an YGa2(10-12) slab in P6/mmm was studied in r²SCAN, where its WF equals 3.54 eV.
a Pd3S4(310) slab in Fd-3m was studied in r²SCAN, where its WF equals 5.16 eV.
a V2Ga5(401) slab in P4/mbm was studied in r²SCAN, where its WF equals 4.58 eV.
Within r²SCAN+rVV10, a Ta6Nb(21-31) slab in R-3 is found to have a WF of 4.91 eV.
Within r²SCAN, a Ta2NiP(10-1) slab in P21/m (without spin polarization) is found to have a WF of 4.58 eV.
The (11-22) surface of Sc5Si3 in P63/mcm was studied in GGA-PBEsol, where its WF equals 3.53 eV.
The (100) surface of PtCd in P4/mmm was studied in r²SCAN, where its WF equals 4.21 eV.
Within r²SCAN, an Y3Au4Al7(20-3) slab in C2/m is found to have a WF of 3.70 eV.